{"compound": "a-Ga-Zn-O (cation ratio Ga:Zn = 5:1)", "system": "Ga atom (bonded to 5 O; 3.87 Å from the defect) at an O vacancy holding one H (charge +1; as H on metal; the missing O was bonded to 2 Ga and 1 Zn; nearest metals Ga at 1.9 Å, Ga at 2.0 Å, Ga at 3.2 Å, Ga at 3.3 Å and Zn at 3.5 Å)", "method": "DFT-r2SCAN", "remark": "not checked against measurements; a learned potential made the glass; without the cell's charged background, about 0.2 eV higher per unit of positive charge; with the core hole its sign may differ", "initial-state Ga 1s binding-energy shift (relative to its element's mean in the defect-free film) [eV]": -0.18, "initial-state Ga 1s binding-energy shift (relative to the same atom without the defect) [eV]": 0.15}
{"compound": "nucleophilic cleavage by F⁻ of the Si–N bond in the Si(OH)3-N(SiH3)2 cluster model of Si3N4 in aqueous media", "system": "extra explicit waters: 3, etchant: 1 M, mechanism: associative", "method": "ωB97M-V/SMD//B3LYP-D4", "remark": "this method missed its lab check", "electronic energy of the reactant complex relative to the separated reactants [kJ/mol]": -62.7, "electronic energy of the first transition state relative to the separated reactants (Si-F forms) [kJ/mol]": -43.7, "electronic energy of the first intermediate relative to the separated reactants (adduct) [kJ/mol]": -60.7, "electronic energy of the second transition state relative to the separated reactants (H transfer) [kJ/mol]": 2.4, "electronic energy of the second intermediate relative to the separated reactants (adduct) [kJ/mol]": -5.5, "electronic energy of the third transition state relative to the separated reactants (Si-N breaks and H transfer) [kJ/mol]": -2.9}
{"compound": "hydroxylated α-cristobalite SiO2(101) (single silanols, 4.9 OH/nm²)", "system": "N atom (bonded to 2 C and Al) of intact adsorbed Al(NMe2)3, surface concentration Γ = 0.61 nm⁻²", "method": "PBEsol ΔSCF on r2SCAN+rVV10 geometries", "remark": "not checked against measurements; at best metastable, as a reacted form is lower", "core-level N 1s binding-energy shift (relative to N bonded to 2 C and Al in gaseous Al(NMe2)3) [eV]": -0.20}
{"compound": "N on O's site in amorphous InGaZnO4", "system": "charge 0, with N bonded to Ga at 1.85 Å, In at 2.10 Å, In at 2.14 Å, In at 2.52 Å", "method": "DFT-r2SCAN", "remark": "a learned potential made the glass", "Bader charge of that N [e]": -1.24}
{"compound": "amorphous Si3N4 with 4.3 NH2 and 4.3 NH per nm²", "system": "tricarbonyl(trimethylenemethane)ruthenium adsorbed on a full inhibitor layer of CF3COOH (bound by CF3COOH + NH2* → C2O2F3* + NH3; 3.4 per nm²), less one molecule per cell,, 1.16 nm² cell", "method": "optB88-vdW//r2SCAN+rVV10", "remark": "not checked against measurements; one patch of a glass that a learned potential made; the slab has a lower form", "molecular adsorption energy (negative if bound) [eV]": -0.92}
{"compound": "a free-standing (011) film of 6 cation layers cut from polar orthorhombic (Pca21) ZrO2", "system": "polar axis c, with 3 H2O taken up on each face and 1 × (H⁺ taken off on the positive face and H⁺ added on the negative face) per 38 Å² cell", "method": "r2SCAN+rVV10", "remark": "not checked against measurements", "spacing between cation layers 1 and 2 (counted from the polarization's positive face) [Å]": 1.668, "spacing between cation layers 2 and 3 (counted from the polarization's positive face) [Å]": 1.851, "spacing between cation layers 3 and 4 (counted from the polarization's positive face) [Å]": 1.774, "spacing between cation layers 4 and 5 (counted from the polarization's positive face) [Å]": 1.813, "spacing between cation layers 5 and 6 (counted from the polarization's positive face) [Å]": 1.716}
{"compound": "reaction Ru(acac)3(g) + 9 H2O(g) → Ru(s) + 15 CO(g) + 39/2 H2(g)", "system": "acac: acetylacetonate", "method": "rev-vdW-DF2", "remark": "this method missed its lab check, putting depositions too far uphill", "electronic reaction energy [eV]": 24.21, "reaction free energy with each gas at 1 bar (200 °C) [eV]": 3.66, "reaction free energy with each gas at 1 bar (300 °C) [eV]": 0.33, "reaction free energy with each gas at 1 bar (400 °C) [eV]": -3.02}
{"compound": "(0001) face of wurtzite-structure ZnO after hydroxylation, carrying 5.6 OH bridges per nm²", "system": "C atom (bonded to N and 2 C) of intact adsorbed aniline, surface concentration Γ = 0.92 nm⁻²", "method": "HSE06 ΔSCF on r2SCAN+rVV10 geometries", "remark": "the slab has an unscreened polarization field; the slab's own field lowers the top's lines by roughly 0.2 eV against the substrate's; a bond of the surface opens", "core-level C 1s binding energy (from the vacuum level of the adsorbate-free surface, calibrated to one measured line) [eV]": 289.93}